First-principles data

HSE06 run on SrZnOS (strontium zinc oxysulfide) (space group P63mc) finished: theoretical smallest valence-to-conduction band separation at the same k-point = 3.82 eV, theoretical band gap including spin-orbit coupling = 3.81 eV
HSE06 run on SrCaAt4 (space group P2/m) finished: theoretical smallest valence-to-conduction band separation at the same k-point = 3.71 eV, theoretical band gap including spin-orbit coupling = 2.77 eV, theoretical lowest direct bandgap including spin-orbit interaction = 2.77 eV
r2SCAN+rVV10 run on CsPuGeSe3 (space group P21/m) finished: theoretical smallest valence-to-conduction band separation at the same k-point = 0.56 eV, theoretical band gap including spin-orbit coupling = 0.34 eV
r2SCAN+rVV10 run on Rb2LiGaCl6 (space group P-3m1) finished: theoretical smallest valence-to-conduction band separation at the same k-point = 3.83 eV
r2SCAN+U+rVV10 run on KCo2Cl6 (space group C2/c) finished: theoretical smallest valence-to-conduction band separation at the same k-point = 0.19 eV
HSE06 run on Ba2CrTaO6 (space group Fm-3m) finished: theoretical smallest valence-to-conduction band separation at the same k-point = 4.19 eV, theoretical band gap including spin-orbit coupling = 3.99 eV
HSE06 run on PbHfBr6 (space group C2/m) finished: theoretical smallest valence-to-conduction band separation at the same k-point = 3.74 eV, theoretical band gap including spin-orbit coupling = 3.20 eV, theoretical lowest direct bandgap including spin-orbit interaction = 3.20 eV
HSE06 run on Rb3U2NpO9 (space group P-3m1) finished: theoretical smallest valence-to-conduction band separation at the same k-point = 3.12 eV
HSE06 run on β-Ca2(SO4)2·H2O finished: theoretical smallest valence-to-conduction band separation at the same k-point = 7.65 eV, theoretical band gap including spin-orbit coupling = 7.65 eV
HSE06 run on Cs2HfI6 (caesium hafnium iodide) (space group Fm-3m) finished: theoretical smallest valence-to-conduction band separation at the same k-point = 3.05 eV, theoretical band gap including spin-orbit coupling = 2.79 eV, theoretical lowest direct bandgap including spin-orbit interaction = 2.79 eV
HSE06 run on K2Cu2ThTe4 (space group C2/m) finished: theoretical smallest valence-to-conduction band separation at the same k-point = 0.94 eV, theoretical band gap including spin-orbit coupling = 0.84 eV, theoretical lowest direct bandgap including spin-orbit interaction = 0.84 eV
HSE06 run on Sr2FeN2 (space group C2/m) finished: theoretical smallest valence-to-conduction band separation at the same k-point = 1.70 eV
HSE06 run on CsPbYI6 (space group P312) finished: theoretical smallest valence-to-conduction band separation at the same k-point = 3.97 eV, theoretical band gap including spin-orbit coupling = 3.09 eV, theoretical lowest direct bandgap including spin-orbit interaction = 3.09 eV
HSE06 run on PSeS3 (space group P21/c) finished: theoretical smallest valence-to-conduction band separation at the same k-point = 2.62 eV, theoretical band gap including spin-orbit coupling = 2.54 eV
HSE06 run on SrYbH2Cl2 (space group P4mm) finished: theoretical smallest valence-to-conduction band separation at the same k-point = 2.67 eV, theoretical band gap including spin-orbit coupling = 2.02 eV, theoretical lowest direct bandgap including spin-orbit interaction = 2.04 eV
HSE06 run on Ni3(P2O7)2 (space group P21/c) finished: theoretical smallest valence-to-conduction band separation at the same k-point = 1.04 eV
HSE06 run on Fr2LiGdAt6 (space group Fm-3m) finished: theoretical smallest valence-to-conduction band separation at the same k-point = 3.36 eV, theoretical band gap including spin-orbit coupling = 2.74 eV
HSE06 run on Tl2OsI2Br4 (space group C2/m) finished: theoretical smallest valence-to-conduction band separation at the same k-point = 1.24 eV
HSE06 run on C5H5O2N3 (space group P21/m) finished: theoretical smallest valence-to-conduction band separation at the same k-point = 5.34 eV, theoretical band gap including spin-orbit coupling = 5.23 eV
HSE06 run on Sc4N2S3 (space group C2/m) finished: theoretical smallest valence-to-conduction band separation at the same k-point = 2.45 eV, theoretical band gap including spin-orbit coupling = 2.41 eV
HSE06 run on K2PrErS4 (space group P2/m) (remark: 4f levels left out) finished: theoretical smallest valence-to-conduction band separation at the same k-point = 3.11 eV
HSE06 run on orthorhombic yttrium tungstate finished: theoretical smallest valence-to-conduction band separation at the same k-point = 6.23 eV, theoretical band gap including spin-orbit coupling = 6.16 eV, theoretical lowest direct bandgap including spin-orbit interaction = 6.22 eV
HSE06 run on Ca2SiO4 (C2S) (space group C2/c) finished: theoretical smallest valence-to-conduction band separation at the same k-point = 6.00 eV, theoretical band gap including spin-orbit coupling = 6.00 eV
HSE06 run on InGaTeSe (space group P3m1) finished: theoretical smallest valence-to-conduction band separation at the same k-point = 0.56 eV, theoretical band gap including spin-orbit coupling = 0.43 eV, theoretical lowest direct bandgap including spin-orbit interaction = 0.47 eV